Simulation summary

According to DFT (PBEsol), Ir on the Co site (next to 4 Mn and 8 Ni) in Co2 Fe1 Mn1 Ni4 in P4/mmm, no. 123 (1/8 substitution) has a mean density of states in a window of roughly ±0.4 eV centred on EF of 1.070 states/eV per atom, a spin polarization ratio near the Fermi energy of -7.92 % and a maximum site-projected spin moment of 2.823 μB.
According to DFT (PBEsol), Al1 Cu2 Te4 Zn1 in I-42m, no. 121 has a mean density of states in a window of roughly ±0.4 eV centred on EF of 0.432 states/eV per atom.
According to AM05, a neutral Hf vacancy in Hf1 N4 Nb1 Zr2 in I-4m2, no. 119 (32 atoms per supercell) (remark: doubtful) has a mean density of states in a window of roughly ±0.4 eV centred on EF of 0.318 states/eV per atom.
According to N12-SX, a two-dimensional crystal of In1 Se3 Y1 in P3m1, no. 156 (1-layer-thick film) has a calculated Eg^dir of 1.212 eV.